Computed values

compound & space group & case & method & remark & E_surf [J m-2] \\
\hline
(SF6)(F2) & C2/c & (11-2) slab & r2SCAN+rVV10 & - & 0.09 \\
MnFe3Ga(011) & P21/m & - & DFT (r2SCAN) & - & 1.96 \\
MgGa2SiAs4 & I-42m & (103) surface & DFT (r2SCAN) & - & 0.80 \\
Mg2MoB4(0001) & R-3m & - & DFT-LDA & - & 0.99 \\
SrAlGeH(01-11) & P3m1 & - & DFT (r2SCAN) & may be polar & 1.08 \\
YTiNb2S6(10-13) & P6322 & - & DFT (r2SCAN) & - & 0.99 \\
Na7EuBe8SiO4(AsO4)7(011) & C2 & - & DFT (r2SCAN) & - & 0.74 \\
MoSeS & P3m1 & (01-13) surface & r2SCAN+rVV10 & may be polar & 1.16 \\
ZrVCu4(311) & F-43m & - & DFT (r2SCAN) & - & 1.91 \\
Sn9As6OS2 & P31m & (0001) surface & DFT (r2SCAN) & - & 0.14 \\
TaMoS4(100) & Pmma & - & DFT (r2SCAN) & - & 0.04 \\
Sr2Rh3(01-12) & R-3m & - & DFT (r2SCAN) & - & 0.53 \\
MnGa2(121) & P-1 & - & DFT (r2SCAN) & - & 0.90 \\
Ge11Sb(001) & P-4m2 & - & r2SCAN+rVV10 & - & 0.27 \\
K3BiO(131) & C2/m & - & r2SCAN+rVV10 & - & 0.32 \\
Ni7In2GaN2(011) & Amm2 & no spin & DFT (r2SCAN) & - & 1.25 \\
Ag4Cd2Al3(0001) & R3m & - & DFT (PBEsol) & - & 0.55 \\
MoZn4In8Sn3Sb15Te(10-1) & Pm & - & r2SCAN+rVV10 & - & 0.61 \\
Al4GeP3(210) & P-43m & - & DFT (r2SCAN) & - & 0.83 \\
Ta3BeB5(111) & Amm2 & - & DFT (r2SCAN) & - & 2.37 \\
K2B4C5N3(100) & Amm2 & - & r2SCAN+rVV10 & - & 0.08 \\
Pd4Au3Bi(001) & I4/mmm & - & r2SCAN+rVV10 & - & 1.34 \\
PdNb7S16 & Pmma & (100) surface & r2SCAN+rVV10 & - & 0.20 \\
Zr5O2(510) & C2/c & - & DFT (r2SCAN) & - & 1.74 \\
C2A (Ca2Al2O5) & Pmna & (111) slab & DFT (r2SCAN) & perhaps lowered by a distortion & 0.73 \\
BaMgI4(105) & I41/a & - & r2SCAN+rVV10 & - & 0.27 \\
YS & P4mm & (001) surface & r2SCAN+rVV10 & - & 0.83 \\
tetragonal indium(II) telluride(110) & - & - & DFT (r2SCAN) & - & 0.14 \\
Ba5Ge2N6(11-2) & C2/c & - & r2SCAN+rVV10 & - & 0.75 \\
ZnAl2SiN4(021) & Cm & - & DFT (r2SCAN) & - & 2.56 \\
NiCu3 & Pm-3m & (221) surface, no spin & DFT (r2SCAN) & - & 1.96 \\
tantalum(V) oxide (Ta2O5) & C2/m & (100) slab & DFT (r2SCAN) & - & 0.83 \\